| compound | system | functional | remark | result |
|---|---|---|---|---|
| C2H4* on Ir(111) | surface cell area 1.03 nm² | optB88-vdW//rev-vdW-DF2 | - | average binding energy per adsorbate at 1.0 per nm², with negative meaning bound -1.35 eV; average binding energy per adsorbate at 1.9 per nm², with negative meaning bound -1.33 eV; average binding energy per adsorbate at 2.9 per nm², with negative meaning bound -1.31 eV; average binding energy per adsorbate at 3.9 per nm², with negative meaning bound -1.30 eV; average binding energy per adsorbate at 4.8 per nm², with negative meaning bound -1.17 eV; average binding energy per adsorbate at 5.8 per nm², with negative meaning bound -1.08 eV |
| NH3 adsorbate layer on Si-terminated IrSi(011), indexed with b < a < c | surface cell area 1.57 nm² | r2SCAN+rVV10//rev-vdW-DF2 | not checked against measurements; the program warned about an electronic state | average binding energy per adsorbate at 5.1 per nm², with negative meaning bound -0.90 eV |
| C6H6* on Ru(10-11) | surface cell area 1.59 nm² | r2SCAN+rVV10//rev-vdW-DF2 | not checked against measurements; a forced packing, past saturation | average binding energy per adsorbate at 3.2 per nm², with negative meaning bound -1.94 eV |
| CO* on Mo(321) | surface cell area 1.11 nm² | r2SCAN+rVV10//rev-vdW-DF2 | the surface itself rearranges; at best metastable in rev-vdW-DF2 | average binding energy per adsorbate at 17.1 per nm², with negative meaning bound -1.58 eV |
| an adlayer of CO on Si-terminated CoSi2(111) | 1.12 nm² cell | r2SCAN+rVV10//rev-vdW-DF2 | not checked against measurements; the surface itself rearranges; at best metastable in rev-vdW-DF2; a forced packing, past saturation | average binding energy per adsorbate at 14.3 per nm², with negative meaning bound -0.63 eV |
| PF3-covered Al/Co-terminated CoAl(110) | surface cell area 0.91 nm² | optB88-vdW//rev-vdW-DF2 | not checked against measurements; a forced packing, past saturation | average binding energy per adsorbate at 6.6 per nm², with negative meaning bound -1.13 eV |
| adlayer of cod on Al-terminated θ-CuAl2(001) | 1.46 nm² cell, cod: 1,5-cyclooctadiene | optB88-vdW//rev-vdW-DF2 | not checked against measurements; a forced packing, past saturation | average binding energy per adsorbate at 3.4 per nm², with negative meaning bound -1.17 eV; average binding energy per adsorbate at 5.5 per nm², with negative meaning bound 1.97 eV |
| CH3* on Rh(211) | surface cell area 1.07 nm² | r2SCAN+rVV10//rev-vdW-DF2 | at best metastable in rev-vdW-DF2; the slab's lower magnetic state isn't used | average binding energy per adsorbate at 11.2 per nm², with negative meaning bound -1.64 eV |
| adsorbed C6H6 layer on the Si-terminated (021) surface of C49-phase TiSi2 (lattice constants a < c < b) | surface cell area 1.36 nm² | r2SCAN+rVV10//rev-vdW-DF2 | not checked against measurements | average binding energy per adsorbate at 0.7 per nm², with negative meaning bound -0.51 eV; average binding energy per adsorbate at 1.5 per nm², with negative meaning bound -0.51 eV; average binding energy per adsorbate at 2.2 per nm², with negative meaning bound -0.50 eV; average binding energy per adsorbate at 2.9 per nm², with negative meaning bound -0.50 eV |